formula & symmetry & case & functional & remark & result & experiment \\
\hline
SnSi4 & Cm & neutral antisite Sn on the Si sublattice (Sn_Si) (site 4 of 5), 30-atom host supercell, Sn-rich regime & GGA-PBEsol & - & formation enthalpy 0.46 eV & - \\
Mg2Zr2Ti & I4/mmm & (110) surface, 8.5 Å film & EAM (force field) & - & surface formation energy 1.20 J m-2 & - \\
MgRh2Si & Fm-3m & neutral antisite Si on the Mg sublattice (Si_Mg), supercell size: 32 atoms, reference: pure elements & SCAN & doubtful: it includes the strain energy of another functional's geometry & formation enthalpy 0.77 eV & - \\
(100)-oriented RhNi3 surface & I4/mmm & 7.1 Å slab & SevenNet-l3i5 (machine-learned potential) & - & surface formation energy 2.16 J m-2 & - \\
Ge2SSe & P3m1 & - & GGA-PBEsol & - & unit cell dimension a 3.838 Å; length of lattice vector c 19.39 Å & - \\
In4Al2P3Sb2As & R3 & - & MS0 & doubtful: the gap is so narrow that the bands may be inverted & hole eff. mass (directional harmonic avg.) 0.140 m₀ & - \\
(001)-oriented Mg5Pt6In surface & Immm & 18.8 Å slab & r²SCAN & - & electronic DOS in a window of about ±0.2 eV centered on the Fermi energy 0.304 states/eV per atom & - \\
La4Ag6CuNi & Fmm2 & - & OFR2 & doubtful: it includes the strain energy of another functional's geometry & alloy formation enthalpy from the Pmm2 parent compounds La2Ag3Cu and La2Ag3Ni 0.652 meV atom⁻¹ & - \\
LiSbSe2 & I41/amd & - & MACE-MPA-0 (machine-learned potential) & - & volume 23.3 Å^3/atom & - \\
(100)-oriented Mn4CuO8 surface & C2/m & 11.3 Å slab & GGA-PBEsol & - & work function φ 4.34 eV & - \\
Zr4C2NO & R-3m & neutral vacancy on the O sublattice (V_O), 32 atoms/cell & HSE06 & - & electronic DOS in a window of about ±0.4 eV centered on the Fermi energy 0.252 states/eV per atom & - \\
RuCo2Cu & I-4m2 & neutral vacancy on the Cu sublattice (V_Cu), 36 atoms/cell & r2SCAN+rVV10 & - & electronic DOS in a window of about ±0.4 eV centered on the Fermi energy 0.599 states/eV per atom; spin polarisation in the vicinity of the Fermi level -30.80 %; total spin magnetic moment of the cell 50.59 μB; largest local magnetic moment (spin contribution) 2.106 μB & - \\
Ti8V4Pd3Au & Cm & - & HSE12s & - & electronic DOS in a window of about ±0.4 eV centered on the Fermi energy 0.640 states/eV per atom & - \\
NbNiAl2 & P4/mmm & Si on the Al site (Si_Al), 1 out of 16 & LDA & doubtful: it includes the strain energy of another functional's geometry & energy of substitution 0.07 eV & - \\
Ni6Au2Sn9Pb3 & Pm & - & r²SCAN & - & volume 20.5 Å^3/atom & - \\
Ca2ScPt4Si3 & C222 & neutral vacancy on the Si sublattice (V_Si) (8-fold site), 30 atoms/cell & GGA-PBEsol & - & electronic DOS in a window of about ±0.4 eV centered on the Fermi energy 0.568 states/eV per atom & - \\
GaS & R-3m & Pd substituting for S, 1 in 14 & HSE06+D3 & - & unit cell dimension a 3.576 Å; length of lattice vector c 23.02 Å; doped-site bond distance d_avg, averaged over the 3 nearest neighbours 2.450 Å; volume change per atom -3.409 % & - \\
Mg4TeS3 & Amm2 & - & SOGGA & - & electron band mass 0.25 m₀ & - \\
LaCu10In & Pmmm & neutral vacancy on the Cu sublattice (V_Cu) (site 5 of 5), 24 atoms/cell & optB88-vdW & - & electronic DOS in a window of about ±0.4 eV centered on the Fermi energy 0.415 states/eV per atom & - \\
SrMg4La5 & P4/mmm & Y substituting for La (8-fold site), 1 in 20 & SevenNet-l3i5 (machine-learned potential) & doubtful: it relaxed to a cell whose proportions differ from the given one's by over 8% & energy of substitution 0.05 eV & - \\
Ti2PtNi2 & P4/mbm & - & vdW-DF3-opt2 & - & electronic DOS in a window of about ±0.2 eV centered on the Fermi energy 0.618 states/eV per atom & - \\
Pu & Fddd & (010) surface, 9.7 Å film & r2SCAN+SOC & - & theoretical VBM–CBM gap 0.00 eV & bulk Pu (γ, orthorhombic, Fddd): band gap 0 eV (metallic, no gap) \\
(001)-oriented AuAg surface & Pmma & 10.0 Å slab & AM05 & - & surface formation energy 1.12 J m-2 & - \\
MoCr4 & I4/m & neutral vacancy on the Mo sublattice (V_Mo), 25-atom host supercell, Mo-rich regime & HSE06 & doubtful: it includes the strain energy of another functional's geometry & formation enthalpy 4.02 eV & - \\